Computed values

- BN(0001) (P6_3/mmc) with a ThCl4(100) (I4_1/amd) overlayer: r²SCAN+rVV10 work of separation (WoS) 0.133 J/m2, shortest distance across the interface 3.48 Å, interface dipole potential -0.00554 eV
- HgCdTe2(100) (P-4m2) [zincblende (110)] with a NaI(110) (Fm-3m) overlayer, lattice match 4: r²SCAN+rVV10 work of separation (WoS) 0.496 J/m2, shortest distance across the interface 2.99 Å, interface dipole potential -0.606 eV
- HfZrO4(001) (P2_1) [ferroelectric hafnia (100)] with a LiCl(100) (Fm-3m) overlayer: r²SCAN+rVV10 work of separation (WoS) 1.13 J/m2, shortest distance across the interface 1.87 Å, interface dipole potential -1.01 eV
- Al2O3(01-12) (R-3c) with an Al(111) (Fm-3m) overlayer, lattice match 4: r²SCAN+rVV10 (remark: this method failed a lab check: work of separation) work of separation (WoS) 1.21 J/m2
- bilayer TaNi2Te2: r²SCAN+rVV10 (remark: this method failed a lab check: work of separation) reversible work of separation per unit interface area 0.363 J/m2
- Rb2Te(110) (Fm-3m) with a Ca2Si(011) (Pnma) overlayer: r²SCAN+rVV10 work of separation (WoS) 0.593 J/m2, shortest distance across the interface 3.00 Å, interface dipole potential 0.359 eV
- ScPO4(100) (I4_1/amd) with a CaF2(111) (Fm-3m) overlayer: r²SCAN+rVV10 work of separation (WoS) 0.954 J/m2, shortest distance across the interface 1.97 Å, interface dipole potential -0.698 eV
- Sr4As2O(001) (I4/mmm) with a SrTe(100) (Fm-3m) overlayer, lattice match 2: r²SCAN+rVV10 work of separation (WoS) 0.391 J/m2, shortest distance across the interface 3.29 Å, interface dipole potential 0.290 eV
- SrZnO2(100) (Pnma) with a Mo(110) (Im-3m) overlayer: r²SCAN+rVV10 (remark: this method failed a lab check: work of separation) work of separation (WoS) 1.81 J/m2
- Fm-3m KCl(100) on P-1 HfZrO4(110) [baddeleyite (110)]: r²SCAN+rVV10 work of separation (WoS) 0.769 J/m2, shortest distance across the interface 2.47 Å, interface dipole potential -1.07 eV
- MgO(100) (Fm-3m) with a Ti3AlC2(0001) (P6_3/mmc) overlayer: r²SCAN+rVV10 (remark: this method failed a lab check: work of separation) work of separation (WoS) 0.875 J/m2
- PrOBr(001) (P4/nmm) with a NaBr(100) (Fm-3m) overlayer: r²SCAN+rVV10 work of separation (WoS) 0.357 J/m2, shortest distance across the interface 2.91 Å, interface dipole potential -0.304 eV
- PbTe(100) (Fm-3m) with a CaO(100) (Fm-3m) overlayer: r²SCAN+rVV10 work of separation (WoS) 0.516 J/m2, shortest distance across the interface 2.89 Å, interface dipole potential -1.54 eV
- SiB3(010) (Imma) with a TaRuSb(110) (F-43m) overlayer: r²SCAN+rVV10 work of separation (WoS) 3.14 J/m2, shortest distance across the interface 2.30 Å, interface dipole potential -0.480 eV
- CuAlS2(110) (I-42d) with a KCl(100) (Fm-3m) overlayer: r²SCAN+rVV10 work of separation (WoS) 0.333 J/m2, shortest distance across the interface 2.30 Å, interface dipole potential -2.07 eV
- PtSi(011) (Pnma) with a W(110) (Im-3m) overlayer: r²SCAN+rVV10 work of separation (WoS) 3.73 J/m2, shortest distance across the interface 2.41 Å, ΔΦ (W relative to PtSi) -0.0485 eV
- P-3m1 MgCl2(0001) on P-3m1 La2O2S(0001): r²SCAN+rVV10 work of separation (WoS) 0.239 J/m2, shortest distance across the interface 3.21 Å, interface dipole potential -0.0891 eV
- SrHfO3(001) (Pnma) with a NiAl(110) (Pm-3m) overlayer: r²SCAN+rVV10 (remark: this method failed a lab check: work of separation) work of separation (WoS) 1.54 J/m2
- ZrO2(111) (Fm-3m) with a PtO2(010) (Pnnm) overlayer: r²SCAN+rVV10 work of separation (WoS) 2.44 J/m2, shortest distance across the interface 1.97 Å, interface dipole potential 1.61 eV
- Fm-3m Li2Te(110) on Fm-3m Na2Se(110), fit 3: r²SCAN+rVV10 work of separation (WoS) 0.854 J/m2, shortest distance across the interface 2.72 Å, interface dipole potential 1.05 eV
- P63/mmc Tl(10-10) on I4/mcm Nb5Ge3(101): r²SCAN+rVV10 work of separation (WoS) 1.90 J/m2, shortest distance across the interface 2.93 Å, ΔΦ (Tl relative to Nb5Ge3) -0.0806 eV
- CdS(10-10) (P6_3mc) with a BaO2(110) (I4/mmm) overlayer: r²SCAN+rVV10 work of separation (WoS) 0.521 J/m2, shortest distance across the interface 2.24 Å, interface dipole potential -1.88 eV
- LaOS(201) (Cmce) with an Au(100) (Fm-3m) overlayer: r²SCAN+rVV10 (remark: this method failed a lab check: work of separation) work of separation (WoS) 0.905 J/m2
- CoAl(110) on an Al-terminated Ti3AlC2(0001) substrate: r²SCAN+rVV10 interfacial cleavage energy 3.56 J/m2, work of adhesion W_ad (at most 2γ_metal) 3.56 J/m2, θ_c 70.6 degrees, equilibrium interface separation d_eq 2.11 Å
- P(010) (Cmce) with a Nd2O3(0001) (P-3m1) overlayer: r²SCAN+rVV10 work of separation (WoS) 0.403 J/m2, shortest distance across the interface 2.93 Å, interface dipole potential -0.0543 eV
- La2BiO2(103) (I4/mmm) with a Pt(110) (Fm-3m) overlayer, lattice match 4: r²SCAN+rVV10 work of separation (WoS) 2.34 J/m2, shortest distance across the interface 2.09 Å, ΔΦ (Pt relative to La2BiO2) 1.72 eV
- InSe(0001) (R3m) with a NaBr(100) (Fm-3m) overlayer: r²SCAN+rVV10 work of separation (WoS) 0.182 J/m2, shortest distance across the interface 3.49 Å, interface dipole potential 0.0245 eV
- Ca2SnO4(010) (Pbam) with a Pd2Si(0001) (P-62m) overlayer: r²SCAN+rVV10 (remark: this method failed a lab check: work of separation) work of separation (WoS) 2.02 J/m2
- Ga2O3(100) (C2/m) with a TiN(100) (Fm-3m) overlayer: r²SCAN+rVV10 (remark: this method failed a lab check: work of separation) work of separation (WoS) 2.24 J/m2
- Pt(100) (Fm-3m) with a RuO2(110) (P4_2/mnm) overlayer: r²SCAN+rVV10 work of separation (WoS) 2.08 J/m2, shortest distance across the interface 1.92 Å, ΔΦ (RuO2 relative to Pt) -0.345 eV
- Pt(100) (Fm-3m) with a V3B2(201) (P4/mbm) overlayer: r²SCAN+rVV10 work of separation (WoS) 5.54 J/m2, shortest distance across the interface 2.16 Å, ΔΦ (V3B2 relative to Pt) -1.22 eV
- bilayer ZrTe3: r²SCAN+rVV10 (remark: this method failed a lab check: work of separation) reversible work of separation per unit interface area 0.376 J/m2